Simulation summary

scheelite-type SrMoO4 (I41/a, no. 88) / MS-PBEl / hole conductivity effective mass (directional harmonic mean) 2.601 m₀